{"compound": "amorphous SiO₂ with 4.1 OH/nm²", "system": "band of the O-H stretch of hydrogen-bonded OH bonded to Hf and Si (one mode per cell) at the reacting site after the step O-H* + (O)2Hf(NEtMe)2* → (O)3Hf(NEtMe)* + HNEtMe (earlier: Hf(NEtMe)4 binds at O-H and loses NEtMe as HNEtMe, then the grafted group loses NEtMe as HNEtMe to another O-H), A_cell = 1.5 nm²", "method": "GGA-PBEsol", "remark": "not checked against measurements; one small patch, and a learned potential made the glass; the product may have lower forms", "infrared intensity I_⊥ (per cell, field perpendicular to the surface plane) [km/mol]": 3.0}
{"compound": "fully passivated Si(100)-2×1 with one OH on each dimer atom along one side of the row and one H on each along the other", "system": "band of the Si-O stretch of O bonded to Hf and Si (mixed with the antisymmetric Hf-O stretch of O bonded to Hf and Si; the lower in wavenumber of 2 such; one mode per cell) at the reacting site after the step O-H* + O-HfCl3* → (O)2HfCl2* + HCl (earlier: HfCl4 binds at O-H and loses Cl as HCl), A_cell = 1.2 nm²", "method": "r2SCAN+rVV10", "remark": "not checked against measurements; the product may have lower forms", "infrared intensity I_⊥ (per cell, field perpendicular to the surface plane) [km/mol]": 0.5}